Simulation summary

Task: estimate the r2SCAN+U result for kieserite-type CoSeO4·H2O.
Answer: current spin polarization P (maximized over direction) 0.0 %, maximal altermagnetic spin-splitting energy 0.00 eV, average altermagnetic spin splitting 0.000 eV and energy of the lowest non-altermagnetic order relative to the lowest altermagnetic order -4.1 meV per magnetic atom

Task: estimate the r2SCAN result for RbCuFeF6 in P1.
Answer: current spin polarization P (maximized over direction) 0.0 %, maximal altermagnetic spin-splitting energy 0.00 eV and average altermagnetic spin splitting 0.000 eV

Task: estimate the r2SCAN+U result for Li2MnCl4 in Imma.
Answer: current spin polarization P (maximized over direction) 0.0 %, maximal altermagnetic spin-splitting energy 0.00 eV, average altermagnetic spin splitting 0.000 eV and energy of the lowest non-altermagnetic order relative to the lowest altermagnetic order -1.5 meV per magnetic atom

Q: What does r2SCAN give for Li2CrVO4 in P4122?
A: The current spin polarization P (maximized over direction) is 0.0 %, the maximal altermagnetic spin-splitting energy is 0.00 eV, the average altermagnetic spin splitting is 0.000 eV and the energy of the lowest non-altermagnetic order relative to the lowest altermagnetic order is -53.6 meV per magnetic atom.

Q: What does r2SCAN+U give for huntite-type NdFe3(BO3)4?
A: The current spin polarization P (maximized over direction) is 0.0 %, the maximal altermagnetic spin-splitting energy is 0.00 eV and the average altermagnetic spin splitting is 0.000 eV.

Q: What does r2SCAN give for KRuF6 in R-3?
A: The current spin polarization P (maximized over direction) is 0.0 %, the maximal altermagnetic spin-splitting energy is 0.00 eV and the average altermagnetic spin splitting is 0.000 eV.

Task: estimate the r2SCAN result for MnSb2O6 in P42/mnm.
Answer: current spin polarization P (maximized over direction) 0.0 %, maximal altermagnetic spin-splitting energy 0.00 eV, average altermagnetic spin splitting 0.000 eV and energy of the lowest non-altermagnetic order relative to the lowest altermagnetic order -4.2 meV per magnetic atom

Q: What does r2SCAN give for CaMn2Sb2 in I41md?
A: The current spin polarization P (maximized over direction) is 0.0 %, the maximal altermagnetic spin-splitting energy is 0.00 eV, the average altermagnetic spin splitting is 0.000 eV and the energy of the lowest non-altermagnetic order relative to the lowest altermagnetic order is -2.2 meV per magnetic atom.

Task: estimate the r2SCAN result for LiRuF4 in P21/c.
Answer: current spin polarization P (maximized over direction) 0.0 %, maximal altermagnetic spin-splitting energy 0.00 eV, average altermagnetic spin splitting 0.000 eV and energy of the lowest non-altermagnetic order relative to the lowest altermagnetic order -7.4 meV per magnetic atom

Task: estimate the r2SCAN result for Li4RhO4 in P42/mnm.
Answer: current spin polarization P (maximized over direction) 0.0 %, maximal altermagnetic spin-splitting energy 0.00 eV, average altermagnetic spin splitting 0.000 eV and energy of the lowest non-altermagnetic order relative to the lowest altermagnetic order -6.6 meV per magnetic atom

Task: estimate the r2SCAN result for RbMnIO6 in P312.
Answer: current spin polarization P (maximized over direction) 0.0 %, maximal altermagnetic spin-splitting energy 0.00 eV and average altermagnetic spin splitting 0.000 eV

Q: What does r2SCAN give for Li2Mn2OTe2 in P21/m?
A: The current spin polarization P (maximized over direction) is 0.0 %, the maximal altermagnetic spin-splitting energy is 0.00 eV, the average altermagnetic spin splitting is 0.000 eV and the energy of the lowest non-altermagnetic order relative to the lowest altermagnetic order is -15.9 meV per magnetic atom.

Task: estimate the r2SCAN+U+rVV10 result for LiVI3 in R3c.
Answer: current spin polarization P (maximized over direction) 0.0 %, maximal altermagnetic spin-splitting energy 0.00 eV, average altermagnetic spin splitting 0.000 eV and energy of the lowest non-altermagnetic order relative to the lowest altermagnetic order -8.6 meV per magnetic atom

Q: What does r2SCAN+rVV10 give for BaRu2O6 in Fm-3m?
A: The current spin polarization P (maximized over direction) is 0.0 %, the maximal altermagnetic spin-splitting energy is 0.00 eV and the average altermagnetic spin splitting is 0.000 eV.

Q: What does r2SCAN+U give for PbMnO4 in I41md?
A: The current spin polarization P (maximized over direction) is 0.0 %, the maximal altermagnetic spin-splitting energy is 0.00 eV, the average altermagnetic spin splitting is 0.000 eV and the energy of the lowest non-altermagnetic order relative to the lowest altermagnetic order is -2.8 meV per magnetic atom.

Task: estimate the r2SCAN result for double perovskite Sr2YReO6.
Answer: current spin polarization P (maximized over direction) 0.0 %, maximal altermagnetic spin-splitting energy 0.00 eV, average altermagnetic spin splitting 0.000 eV and energy of the lowest non-altermagnetic order relative to the lowest altermagnetic order -40.3 meV per magnetic atom